Calculated properties

With transition-state theory on rev-vdW-DF2//r2SCAN+rVV10, we obtain for the etch step (*O)3Si(OH) + HF(g) → (*O)3SiF + H2O(g) (HF replacing OH) on OH-covered amorphous SiO2 (4.1 nm⁻²) (Si site, starting Si-O bonds (Å): 1.60, 1.63, 1.64, 1.64, cell 1.45 nm²) (remark: r2SCAN+rVV10 missed its lab check on barriers; one patch of a glass that a learned potential made; one site of one small amorphous model; the surface is metastable, as it has a lower form) a log10 of the kinetic constant in s⁻¹ for the adsorbed molecule passing over the barrier at 25 °C of -7.9, a log10 of the kinetic constant in s⁻¹ for the adsorbed molecule passing over the barrier at 250 °C of 0.8 and a log10 of the kinetic constant in s⁻¹ for the adsorbed molecule passing over the barrier at 600 °C of 5.3.
Calculations on the reaction N-H* + SiBr4 → N-SiBr3* + HBr (first ligand exchange) on β-Si3N4(0001) with 6.0 NH2 and 6.0 NH per nm² (1.50 nm² cell) with transition-state theory on r2SCAN+rVV10 (remark: this method missed its lab check on barriers) yield a base-10 log of the elementary-step rate constant, in s⁻¹, from the adsorbed initial state at 300 °C of 8.8 and a base-10 log of the elementary-step rate constant, in s⁻¹, from the adsorbed initial state at 400 °C of 9.3.
With transition-state theory on r2SCAN+rVV10, we obtain for the reaction CH3* + H* → CH4(g) (recombinative desorption) at two top atoms that face each other across a trough (In-CH3 and P-H) on otherwise adsorbate-free InP(110) surface (1.47 nm² slab cell) (remark: this method missed its lab check on barriers) a log10 of the rate constant in s⁻¹ at 400 °C of 4.8, a log10 of the rate constant in s⁻¹ at 550 °C of 6.2 and a log10 of the rate constant in s⁻¹ at 700 °C of 7.1.
With transition-state theory on rev-vdW-DF2//r2SCAN+rVV10, we obtain for the reaction Si-H* + SiH3(NiPr2) → Si-NiPr2* + SiH4 (ligand's swap with surface hydrogen) on H-terminated Si(100)-(2×1) with one H per dimer atom (periodic cell with a 1.18 nm² cross section) (remark: not checked against measurements; a higher saddle may lie on the way) a base-10 log of the elementary-step rate constant, in s⁻¹, from the adsorbed initial state at 100 °C of -8.7, a base-10 log of the elementary-step rate constant, in s⁻¹, from the adsorbed initial state at 200 °C of -4.2, a base-10 log of the elementary-step rate constant, in s⁻¹, from the adsorbed initial state at 300 °C of -1.4 and a base-10 log of the elementary-step rate constant, in s⁻¹, from the adsorbed initial state at 400 °C of 0.7.
Calculations on the reaction SnH2* → Sn* + H2(g) (elimination from an adsorbed fragment; the group's H leaves with one of its own H atoms) bridging neighbouring atoms of two dimers in one row (Ge and Ge) on otherwise H-passivated Ge(001)-2×1 surface (2.56 nm² slab cell) with transition-state theory on r2SCAN+rVV10 (remark: not checked against measurements) yield a log10 of the rate constant in s⁻¹ at 300 °C of 0.3, a log10 of the rate constant in s⁻¹ at 400 °C of 2.3 and a log10 of the rate constant in s⁻¹ at 500 °C of 3.7.
With transition-state theory on HSE06-D3(BJ)//r2SCAN+rVV10, we obtain for the reaction O-Zr(NMe2)3* + H2O → O-Zr(NMe2)2(OH)* + HNMe2 (co-reactant's ligand exchange; following O-H* + Zr(NMe2)4 → O-Zr(NMe2)3* + HNMe2; the grafted Zr is bonded to two O and one OH of the surface) on amorphous Ta2O5 with 4.7 OH per nm² (1.27 nm² cell) (remark: r2SCAN+rVV10 missed its lab check on barriers; a higher saddle may lie on the way; one patch of a glass that a learned potential made; the reference surface relaxed to a lower form; the starting fragment isn't quite the equation's) a log10[k(300 °C)/s⁻¹], starting from the adsorbed state of 4.8 and a log10[k(400 °C)/s⁻¹], starting from the adsorbed state of 5.9.
With transition-state theory on r2SCAN+rVV10, we obtain for the etch step *OH + *OH → *O + H2O(g) (H2O forming from OH and a neighbouring OH; once the site has reacted with 2 HCl) on bare a-Al2O3 (before the step the site O has bonds of 0.97 (to H) and 1.85, 1.88 and 2.40 Å (to Al), of which the 0.97 Å one breaks, 1.11 nm² slab cell) (remark: not checked against measurements; one patch of a glass that a learned potential made; the initial surface may have a lower form; the products lie above the transition state) a log10(k/s⁻¹) for barrier crossing at 25 °C of -12.0, a log10(k/s⁻¹) for barrier crossing at 250 °C of -1.1 and a log10(k/s⁻¹) for barrier crossing at 600 °C of 4.6.
Calculations on the reaction SiH2Cl* → SiHCl* + H* (decomposition of an adsorbed fragment; the group's H moves to a surface Si atom that is three or more bonds from its site, and its Si atom bonds to a surface Si atom that is two bonds from its site) at the two atoms of one dimer (Si-SiH2Cl and Si-Cl) on otherwise clean Si(001)-2×1, with one Ge atom just under the site (2.36 nm² cell) with transition-state theory on RPBE//r2SCAN+rVV10 (remark: r2SCAN+rVV10 missed its lab check on barriers; a bare dimer is flat rather than buckled in some state; a spin crossing wasn't calculated; the reference surface relaxed to a lower form) yield a log10 of the rate constant in s⁻¹ at 400 °C of 5.4, a log10 of the rate constant in s⁻¹ at 600 °C of 7.1, a log10 of the rate constant in s⁻¹ at 800 °C of 8.2 and a log10 of the rate constant in s⁻¹ at 1000 °C of 8.9.
Calculations on the etch step (*NH)(*O)SiF2 + HF(g) + NH3(g) → (*NH)SiF3 + *OH + NH3(g) (HF breaking the Si-O back bond, with NH3 as the proton's relay; once the site has reacted with 1 HF) on amorphous Si2N2O surface bearing 1.7 NH2 groups, 3.4 OH groups and 3.4 NH groups per square nanometer (the Si whose 1.62 Å bond is severed, initially bonded to F (1.58, 1.60 Å), O (1.62 Å) and N (1.68 Å), simulation cell of 1.18 nm²) with transition-state theory on RPBE//r2SCAN+rVV10 (remark: r2SCAN+rVV10 missed its lab check on barriers; a higher saddle may lie on the way; a proton is already shared or passed in the adsorbed state; its edge-sharing tetrahedra may be unusually reactive; one patch of a glass that a learned potential made; one site of one small amorphous model; the surface is metastable, as it has a lower form) yield a log base 10 of the per-second reaction rate constant of the adsorbed species at 25 °C of -25.6, a log base 10 of the per-second reaction rate constant of the adsorbed species at 250 °C of -9.8 and a log base 10 of the per-second reaction rate constant of the adsorbed species at 600 °C of -1.4.
Calculations on the reaction B(C2H5)3(g) + H* → B(C2H5)2* + C2H6(g) (exchange with a surface group; the molecule's C atom bonds to the surface group's H atom, and the rest of the molecule stays on the surface) at a surface Al atom on H-covered AlN(0001) (H on three top atoms in four, 1.00 nm² cell) with transition-state theory on rev-vdW-DF2//r2SCAN+rVV10 (remark: not checked against measurements) yield a base-10 log of the elementary-step rate constant, in s⁻¹, from the adsorbed initial state at 1100 °C of 8.0, a base-10 log of the elementary-step rate constant, in s⁻¹, from the adsorbed initial state at 1350 °C of 8.7 and a base-10 log of the elementary-step rate constant, in s⁻¹, from the adsorbed initial state at 1600 °C of 9.2.
With transition-state theory on ωB97M-V//r2SCAN+rVV10, we obtain for the reaction MeOH → OMe* + H* (dissociative adsorption) on bare InAs(110) (1.57 nm² cell) (remark: r2SCAN+rVV10 missed its lab check on barriers) a log10[k(400 °C)/s⁻¹], starting from the adsorbed state of 0.6.
With transition-state theory on r2SCAN+rVV10, we obtain for the etch step *PdBr + *Br → PdBr2(g) (the Pd is an adatom, and takes Br from the terrace) on Pd(111) with 3.8 Br/nm² on the terrace (lateral cell area of 1.05 nm²) (remark: not checked against measurements; r2SCAN+rVV10's magnetism here may be an artefact; the products lie above the transition state; the saddle may be that of another motion) a log10 of the rate constant for crossing the barrier (in s⁻¹) at 25 °C of 11.6, a log10 of the rate constant for crossing the barrier (in s⁻¹) at 250 °C of 11.8 and a log10 of the rate constant for crossing the barrier (in s⁻¹) at 600 °C of 12.0.
With transition-state theory on HSE06-D3(BJ)//r2SCAN+rVV10, we obtain for the reaction O-Ga(NMe2)2* + H2O → O-Ga(NMe2)(OH)* + HNMe2 (co-reactant's ligand exchange; following O-H* + Ga(NMe2)3 → O-Ga(NMe2)2* + HNMe2; the grafted Ga is bonded to one O and one OH of the surface) on hydroxylated rutile SnO2(110), with 4.7 terminal OH and 4.7 bridging OH per nm² (1.29 nm² cell) (remark: r2SCAN+rVV10 missed its lab check on barriers; a barrierless path may exist; a structure isn't fully relaxed; charge probably enters the slab's conduction band, so it's sensitive to the k-mesh and method; sensitive to the slab's thickness; the products lie above the transition state; the reference surface relaxed to a lower form; the starting surface has a lower form; the surface rearranged as it relaxed) a log10[k(100 °C)/s⁻¹], starting from the adsorbed state of 7.9, a log10[k(200 °C)/s⁻¹], starting from the adsorbed state of 8.9, a log10[k(300 °C)/s⁻¹], starting from the adsorbed state of 9.5 and a log10[k(400 °C)/s⁻¹], starting from the adsorbed state of 10.0.
With transition-state theory on RPBE//r2SCAN+rVV10, we obtain for the reaction O-H* + AlMe2(OiPr) → O-AlMe(OiPr)* + CH4 (first ligand exchange) on hydroxylated m-ZrO2(-111) with 4.5 bridging OH per nm² (periodic cell with a 1.33 nm² cross section) (remark: r2SCAN+rVV10 missed its lab check on barriers) a base-10 log of the elementary-step rate constant, in s⁻¹, from the adsorbed initial state at 100 °C of 6.9, a base-10 log of the elementary-step rate constant, in s⁻¹, from the adsorbed initial state at 200 °C of 8.2, a base-10 log of the elementary-step rate constant, in s⁻¹, from the adsorbed initial state at 300 °C of 9.1 and a base-10 log of the elementary-step rate constant, in s⁻¹, from the adsorbed initial state at 400 °C of 9.7.
With transition-state theory on HSE06-D3(BJ)//r2SCAN+rVV10, we obtain for the reaction O-H* + Mn(EtCp)2 → O-Mn(EtCp)* + EtCpH (first ligand exchange) on hydroxylated m-HfO2(-111) with 2.3 terminal and 2.3 bridging OH groups per nm² (1.31 nm² slab cell) (remark: r2SCAN+rVV10 missed its lab check on barriers; a lower path may exist; crowded by its periodic images) a log10[k(100 °C)/s⁻¹], starting from the adsorbed state of 6.6, a log10[k(200 °C)/s⁻¹], starting from the adsorbed state of 8.0, a log10[k(300 °C)/s⁻¹], starting from the adsorbed state of 8.9 and a log10[k(400 °C)/s⁻¹], starting from the adsorbed state of 9.6.
Calculations on the reaction H* + H* → H2(g) (recombinative desorption) at facing atoms of two dimer rows (Ge-H and Sn-H) on hydrogen-passivated germanium (001) surface with 2×1 periodicity (2.56 nm² slab cell) with transition-state theory on HSE06-D3(BJ)//r2SCAN+rVV10 with a ωB97M-V cluster correction (remark: r2SCAN+rVV10 missed its lab check on barriers) yield a log10 of the rate constant in s⁻¹ at 300 °C of -6.0, a log10 of the rate constant in s⁻¹ at 400 °C of -3.1 and a log10 of the rate constant in s⁻¹ at 500 °C of -1.0.
With transition-state theory on RPBE//r2SCAN+rVV10, we obtain for the reaction Te (adatom) + P (top layer) → Te (top layer) + P (adatom) (an adatom's exchange into the top layer) on bare InP(110) (1.47 nm² slab cell) (remark: not checked against measurements) a log10 of the rate constant in s⁻¹ at 400 °C of 6.0, a log10 of the rate constant in s⁻¹ at 550 °C of 7.3 and a log10 of the rate constant in s⁻¹ at 700 °C of 8.1.